- monoclinic MgBe₂Se₃ (Cc): HSE06 optical permittivity ε_opt 5.12, n 2.26, optical birefringence 0.005, sub-bandgap reflectance 0.150, electronic polarisability 16.5 Å³ per formula unit
- orthorhombic Cu₂SnSeS₂ (Cmc2₁): r2SCAN + SOC (remark: The undoped crystal's own electrons and holes change the coefficient by 10 μV/K or more up to 10¹⁹ per cm³ at 300 K, up to 10²⁰ at 600 K and up to 10²⁰ at 900 K, and the second set's often at heavier doping and lower temperature too. Those values, of which some even have their sign reversed, hang on the gap, and on giving electrons and holes the same relaxation time. r2SCAN usually makes a gap too narrow. HSE06 gives these bands a gap of 0.60 eV) ratio of a-axis electrical conductivity to relaxation time at 300 K without doping 0.41 ×10¹⁸ per Ω m s, ratio of a-axis electrical conductivity to relaxation time at 600 K without doping 1.3 ×10¹⁸ per Ω m s, ratio of a-axis electrical conductivity to relaxation time at 900 K without doping 2.7 ×10¹⁸ per Ω m s, intrinsic σ/τ along b at 300 K 0.88 ×10¹⁸ per Ω m s, intrinsic σ/τ along b at 600 K 2.2 ×10¹⁸ per Ω m s, intrinsic σ/τ along b at 900 K 4.1 ×10¹⁸ per Ω m s
- monoclinic Ba₂AlF₇ (C2/c): r2SCAN position of the strongest infrared absorption band 617 cm-1, integrated intensity of the strongest infrared absorption band 465 km/mol, sum of IR intensities 2603 km/mol, highest infrared-active longitudinal optical mode frequency 756 cm-1
- spinel Sn₃N₄ (Fd-3m), holes: HSE06 + SOC Seebeck coefficient (1e+18 cm⁻³ doping, 300 K) 828 μV K⁻¹, Seebeck coefficient (1e+19 cm⁻³ doping, 300 K) 630 μV K⁻¹, Seebeck coefficient (1e+20 cm⁻³ doping, 300 K) 432 μV K⁻¹, Seebeck coefficient (1e+21 cm⁻³ doping, 300 K) 235 μV K⁻¹
- h-BN (P6₃/mmc), electrons as charge carriers: HSE06 + SOC Seebeck coefficient (1e+18 cm⁻³ doping, 600 K) -570 μV K⁻¹, Seebeck coefficient (1e+19 cm⁻³ doping, 600 K) -373 μV K⁻¹, Seebeck coefficient (1e+20 cm⁻³ doping, 600 K) -187 μV K⁻¹, Seebeck coefficient (1e+21 cm⁻³ doping, 600 K) -63 μV K⁻¹
- G-phase Hf₆Co₁₆Si₇: r2SCAN average on-site harmonic force constant for hafnium 178 N/m, average on-site harmonic force constant for cobalt 208 N/m, average on-site harmonic force constant for silicon 200 N/m
- orthorhombic BaGa₂O₄ (Ama2): r2SCAN highest infrared-active longitudinal optical mode frequency 812 cm-1
- rhombohedral Nd₂(C₃H₂O₆)₃·6H₂O (R32): r2SCAN+rVV10 and r2SCAN position of the strongest infrared absorption band 2979 cm-1, integrated intensity of the strongest infrared absorption band 7969 km/mol, sum of IR intensities 62149 km/mol, highest infrared-active longitudinal optical mode frequency 3609 cm-1